{"formula": "SnF4(001) slab", "case": "reaction Sn(OH)2* + F* + H2O(g) → Sn(OH)3* + HF(g) at a top Sn atom (originally bonded to 6 F), 1.65 nm² slab cell", "xc": "r²SCAN+rVV10", "remark": "not checked against measurements", "reaction energy of ligand uptake [eV]": 0.01}
{"formula": "LaF3(0001) slab", "case": "reaction La(dmae)* + F* + Hdmae(g) → La(dmae)2* + HF(g) (dmae = 2-dimethylaminoethoxide) at a top La atom (originally bonded to 9 F), 1.33 nm² slab cell", "xc": "HSE06-D3(BJ)//r²SCAN+rVV10", "remark": "not checked against measurements; a state may be metastable; crowded by its periodic images", "reaction energy of ligand uptake [eV]": -0.13}
{"formula": "α-AlF3 (11-20)", "case": "reaction Al(NMe2)* + F* + Ga(NMe2)3(g) → Al(NMe2)2* + GaF(NMe2)2(g) at a top Al atom (originally bonded to 5 F), 1.39 nm² slab cell", "xc": "RPBE//r²SCAN+rVV10", "remark": "not checked against measurements; a state may be metastable", "reaction energy of ligand uptake [eV]": 0.78}
{"formula": "GaF3(01-12) with one added GaF3 unit", "case": "reaction Ga* + NH3(g) → Ga(NH3)* at the added Ga atom (originally bonded to 6 F), 2.01 nm² slab cell", "xc": "HSE06-D3(BJ)//r²SCAN+rVV10", "remark": "not checked against measurements", "reaction energy of ligand uptake [eV]": -1.86}
{"formula": "amorphous SiO2 presenting 1.4 free OH per nm²", "case": "reaction Si(hfac)* + Hhfac(g) → Si(hfac)2* + H* (on O) at a top Si atom (originally bonded to 4 O), 1.45 nm² slab cell", "xc": "r²SCAN+rVV10", "remark": "not checked against measurements; a state may be metastable; another Si also takes a fifth neighbour, which the equation doesn't show; crowded by its periodic images; one patch of a glass that a learned potential made; the site is in a strained three-membered ring; the surface is metastable, as it has a lower form", "reaction energy of ligand uptake [eV]": -1.09}
{"formula": "clean (100) surface of NiO", "case": "reaction NiCl2* + TMEDA(g) → NiCl2(TMEDA)* (TMEDA = tetramethylethylenediamine) at a top Ni atom (originally bonded to 5 O), 1.38 nm² slab cell", "xc": "r²SCAN+rVV10", "remark": "not checked against measurements", "reaction energy of ligand uptake [eV]": -1.72}
{"formula": "HfO2(-111) (monoclinic, fluorinated surface, 18.3 F/nm²)", "case": "reaction Hf(dmae)* + F* + Hdmae(g) → Hf(dmae)2* + HF(g) (dmae = 2-dimethylaminoethoxide) at a top Hf atom (originally bonded to 6 F; already out on the surface, 6.3 Å from its lattice site), with surface reconstruction, 1.31 nm² surface cell", "xc": "ωB97M-V//r²SCAN+rVV10", "remark": "not checked against measurements; includes a rearrangement of the surface; the last uptake includes an O atom's return to its site; the surface has many rebuilt forms, and lower ones may exist; the surface is metastable, as it has a lower form", "reaction energy of ligand uptake [eV]": -0.98}
{"formula": "HfF4(100) slab", "case": "reaction Hf(NH2)2* + F* + NH3(g) → Hf(NH2)3* + HF(g) at a top Hf atom (originally bonded to 6 F), 1.52 nm² slab cell", "xc": "RPBE//r²SCAN+rVV10", "remark": "not checked against measurements", "reaction energy of ligand uptake [eV]": 1.07}